Within DFT (PBEsol), GaAsS3Se in #1 is found to have a heat of formation of -0.24 eV atom⁻¹.
Within r2SCAN+D3(BJ)-ATM+SOC, the Ti-Pd-Au-In compound TiPdAuIn in F-43m, #216 is found to have a heat of formation of -0.51 eV atom⁻¹.
Within PET-MAD-S 1.6 (machine-learned potential), MgHg<sub>2</sub>SSe<sub>2</sub> in Immm, #71 is found to have a heat of formation of -0.54 eV atom⁻¹.
La<sub>2</sub>AlSi<sub>2</sub> (lanthanum aluminum silicide) in Immm, #71 was studied in DFT-LDA, where its heat of formation equals -0.65 eV atom⁻¹.
Within hybrid DFT (HSE06), Ga<sub>2</sub>AlP<sub>2</sub>As in P-3m1, #164 (remark: doubtful: it includes the strain energy of another functional's geometry) is found to have a heat of formation of -0.13 eV atom⁻¹.
Within DFT-LDA, LaIrAs<sub>2</sub> (lanthanum iridium arsenide) in R-3m, #166 (remark: doubtful: it includes the strain energy of another functional's geometry) is found to have a heat of formation of -0.94 eV atom⁻¹.
the Y-Pd-Li-Ag compound Y<sub>3</sub>PdLiAg in I4/mmm, #139 was studied in DFT (PBEsol), where its heat of formation equals -0.38 eV atom⁻¹.
InAlBP<sub>3</sub> in Cm, #8 was studied in MS-B86bl (remark: doubtful: it includes the strain energy of another functional's geometry), where its heat of formation equals -0.26 eV atom⁻¹.
Within r2SCAN-L, Sb2S5 in C2/c is found to have a heat of formation of 0.01 eV atom⁻¹.
NbSn<sub>2</sub>PtSe<sub>8</sub> (niobium tin platinum selenide) in P2/m, #10 was studied in rVV10, where its heat of formation equals -0.38 eV atom⁻¹.
ZrNb<sub>3</sub>N<sub>4</sub> (zirconium niobium nitride) in I4/mmm, #139 was studied in DFT (PBEsol), where its heat of formation equals -1.35 eV atom⁻¹.
Within vdW-DF-cx, CaAgAs (calcium silver arsenide) in F-43m, #216 is found to have a heat of formation of -0.60 eV atom⁻¹.
Within OFR2, Heusler ScPd<sub>2</sub>Sn in Fm-3m, #225 is found to have a heat of formation of -0.86 eV atom⁻¹.
CdZn<sub>3</sub>SeTe<sub>3</sub> in R3m, #160 was studied in DFT (r2SCAN), where its heat of formation equals -0.62 eV atom⁻¹.
TlCdInI<sub>6</sub> (thallium cadmium indium iodide) in P312, #149 was studied in DFT (PBEsol), where its heat of formation equals -0.72 eV atom⁻¹.
SrMnF<sub>6</sub> (strontium manganese fluoride) in R-3m, #166 was studied in DFT (PBEsol), where its heat of formation equals -3.01 eV atom⁻¹.